Computed values

According to r²SCAN, the (100) facet of Be$_3$GePN$_5$ (space group P-4) has an ionisation energy of 5.78 eV. At the r²SCAN level, the (110) surface of Al2GeSe (space group Pna21) shows an ionisation energy of 4.69 eV. At the r²SCAN+D4 level, the (10-10) facet of BN (space group P6$_3$mc) shows an ionisation energy of 5.80 eV. According to r²SCAN, the (102) surface of Zn4O3S (space group I-42m) has an ionisation energy of 6.16 eV. At the r²SCAN level, the (0001) facet of LiScTe$_2$ (space group P-3m1) shows an ionisation energy of 3.40 eV. According to r²SCAN+rVV10, the (100) surface of GaOF (space group Pnma) has an ionisation energy of 8.33 eV. According to r²SCAN+rVV10, the (130) facet of Mg$_4$HgS$_5$ (space group I4/m) has an ionisation energy of 5.31 eV. According to r²SCAN, the (01-12) surface of LaPaO4 (space group R-3m) has an ionisation energy of 6.22 eV. At the PBEsol level, the (112) facet of SnSiO$_4$ (space group Cmcm) shows an ionisation energy of 7.37 eV. According to r²SCAN, the (110) facet of clinopyroxene MgGeO$_3$ (space group C2/c) has an ionisation energy of 7.25 eV. According to r²SCAN+rVV10, the (100) facet of CsCuAl$_2$Te$_4$ (space group Ima2) has an ionisation energy of 3.10 eV. At the r²SCAN level, the (101) facet of SrCaBiTaO$_6$ (space group P2$_1$) shows an ionisation energy of 4.30 eV.